gaseous InClBr, name: bromochloroindium by ωB97X-D3(BJ) -> d(In–Cl) 2.338 Å, d(In–Br) 2.472 Å, Br-In-Cl bond angle 119 deg
gaseous InCl2(PH3), name: dichloro(phosphine)indium by ωB97X-D3(BJ) -> distance from central In to ligand Cl 2.370 Å, d(In–P) 2.729 Å, angle subtended at In by two Cl atoms 114 deg, smallest Cl–In–P bond angle 88 deg, max. bond angle Cl-In-P 89 deg
gaseous InCl(NMe3)⁻, doublet, anion of: chloro(trimethylamine)indium by ωB97X-D3(BJ) -> d(In–Cl) 2.622 Å, d(In–N) 2.790 Å, Cl-In-N bond angle 81 deg
initial complex formed between InCl3 and SiF2 in the gas phase en route to the insertion product In(SiClF2)Cl2, singlet by ωB97X-D3(BJ) -> length of the In–Cl bond that is cleaved in the reaction 2.39 Å, In-Cl Mayer bond order (bond broken by the reaction) 0.68, In-Si bond distance (bond that forms during the reaction) 3.30 Å, In-Si Mayer bond order (bond formed by the reaction) 0.04, Si-Cl bond distance (bond that forms during the reaction) 2.57 Å, Si-Cl Mayer bond order (bond formed by the reaction) 0.46